DFT results

GeTe2 (P41212) by HSE06 hybrid DFT -> lowest optical phonon at the zone centre (negative if imaginary) 27.13 cm⁻¹
HfRuIrAl (F-43m) by DFT-LDA -> lowest optical phonon at the zone centre (negative if imaginary) 175.0 cm⁻¹
LuNbO4 (Cmc21) by DFT (PBEsol) -> lowest optical phonon at the zone centre (negative if imaginary) 64.19 cm⁻¹, mean electronic relative permittivity 5.176, long-wavelength refractive index (mean over directions) 2.275
YNbSe4 (C2/c), +2% biaxial strain in (010), no Poisson relaxation by DFT (PBEsol) -> lowest optical phonon at the zone centre (negative if imaginary) 45.80 cm⁻¹
BeZnSe2 (R-3m) by SG4 -> lowest optical phonon at the zone centre (negative if imaginary) -36.49 cm⁻¹
Pd2AuSn2 (P-3m1) by PET-OMat-S (machine-learned potential) -> lowest optical phonon at the zone centre (negative if imaginary) 62.81 cm⁻¹
FeB (P-6m2), +1.5% biaxial strain in the (11-20) plane by PET-OMAD-S (machine-learned potential) -> lowest optical phonon at the zone centre (negative if imaginary) 507.2 cm⁻¹
Li2CdSnS4 (I-42m), +1.5% biaxial strain in the (001) plane by r2SCAN meta-GGA -> lowest optical phonon at the zone centre (negative if imaginary) 72.68 cm⁻¹, mean electronic relative permittivity 4.730, long-wavelength refractive index (mean over directions) 2.175, birefringence (extraordinary less ordinary index) -0.101
WCo5 (P-62m) by SevenNet-0 (machine-learned potential) -> lowest optical phonon at the zone centre (negative if imaginary) 131.0 cm⁻¹
alpha-AgGaO2, uniaxially strained by -3% along [0001] by r2SCAN meta-GGA -> lowest optical phonon at the zone centre (negative if imaginary) 83.01 cm⁻¹
RuPt3Ni2 (P3m1), with the lattice vectors of RuCo3Ni2 by DFT (PBEsol) -> lowest optical phonon at the zone centre (negative if imaginary) 62.53 cm⁻¹
In4N2PSb (P3m1), ε_biax = -2% in the (0001) plane by CHGNet 0.3.0 (machine-learned potential) (remark: doubtful: it relaxed to a cell whose proportions differ from the given one's by over 8%) -> lowest optical phonon at the zone centre (negative if imaginary) 15.85 cm⁻¹
Sr2RuH6 (Fm-3m), +3% biaxial strain in (001), no Poisson relaxation by r2SCAN meta-GGA -> lowest optical phonon at the zone centre (negative if imaginary) 121.6 cm⁻¹, mean electronic relative permittivity 3.914, long-wavelength refractive index (mean over directions) 1.978, birefringence (extraordinary less ordinary index) -0.008
BN (P-6m2) by r2SCAN+rVV10 -> lowest optical phonon at the zone centre (negative if imaginary) 54.70 cm⁻¹
ZnAl2SeTe3 (P1), uniaxially strained by -0.75% along [001] by DFT (PBEsol) -> lowest optical phonon at the zone centre (negative if imaginary) 62.15 cm⁻¹, mean electronic relative permittivity 8.257, long-wavelength refractive index (mean over directions) 2.873
GaAl2N3 (Immm), -1.6% uniaxial strain along [010] by DFT (PBEsol) -> lowest optical phonon at the zone centre (negative if imaginary) 183.8 cm⁻¹, mean lattice thermal conductivity at 300 K 26.71 W/(m K), mean lattice thermal conductivity at 300 K with a single isotope of each element 26.91 W/(m K)
BaCo2Si2 (I4/mmm) by HSE06 hybrid DFT -> lowest optical phonon at the zone centre (negative if imaginary) 112.7 cm⁻¹
Na2AgBr3 (Immm) by r2SCAN meta-GGA -> lowest optical phonon at the zone centre (negative if imaginary) 44.25 cm⁻¹, mean electronic relative permittivity 3.381, long-wavelength refractive index (mean over directions) 1.839
Ti4PdAu (Cmmm) by EAM (force field) (remark: doubtful: it relaxed to a cell whose proportions differ from the given one's by over 8%) -> lowest optical phonon at the zone centre (negative if imaginary) 102.0 cm⁻¹
TaNbW2 (P2/m) by SevenNet-0 (machine-learned potential) -> lowest optical phonon at the zone centre (negative if imaginary) 57.73 cm⁻¹
SrCaCu2 (Fm-3m) by DFT-LDA -> lowest optical phonon at the zone centre (negative if imaginary) 62.11 cm⁻¹
BaPdTe (F-43m) by DFT (PBEsol) -> lowest optical phonon at the zone centre (negative if imaginary) 55.08 cm⁻¹
In4N2AsSb (Pmm2) by DFT (PBEsol) -> lowest optical phonon at the zone centre (negative if imaginary) 43.24 cm⁻¹
YPSe4 (P-1), at 0.5 GPa by HSE06+D3 -> lowest optical phonon at the zone centre (negative if imaginary) 55.96 cm⁻¹
MoNi (Pmma) by MACE-MPA-0 (machine-learned potential) -> lowest optical phonon at the zone centre (negative if imaginary) 51.28 cm⁻¹
Ba6Se3TeS2 (C2/m), ε_biax = -3% in the (001) plane by r2SCAN meta-GGA -> lowest optical phonon at the zone centre (negative if imaginary) 49.42 cm⁻¹, mean electronic relative permittivity 4.873, long-wavelength refractive index (mean over directions) 2.207
Zn2TiSnO6 (R3), on the lattice of Zn2HfSnO6 by HSE06 hybrid DFT -> lowest optical phonon at the zone centre (negative if imaginary) 67.76 cm⁻¹
Y3NiLi2Al3 (P-62m) by MACE-MPA-0 (machine-learned potential) -> lowest optical phonon at the zone centre (negative if imaginary) 96.77 cm⁻¹
CaZnAl (P-62m) by DFT (PBEsol) -> lowest optical phonon at the zone centre (negative if imaginary) 96.07 cm⁻¹, resistivity from phonons at 300 K (in the basal plane) 21.58 μΩ cm, resistivity from phonons at 300 K (along c) 17.09 μΩ cm, electron-phonon coupling constant λ 0.308, electrons' mean free path at 300 K 8.316 nm
cubic antiperovskite Sr3GeO (Pm-3m) by SOGGA -> lowest optical phonon at the zone centre (negative if imaginary) 70.71 cm⁻¹
HfZrS2Se2 (Cm), +3% uniaxial strain along [010], other dimensions held by PET-MAD-S 1.6+D3(BJ) (machine-learned potential) -> lowest optical phonon at the zone centre (negative if imaginary) 61.43 cm⁻¹
InAl2NAs2 (Immm) by DFT-LDA -> lowest optical phonon at the zone centre (negative if imaginary) 68.79 cm⁻¹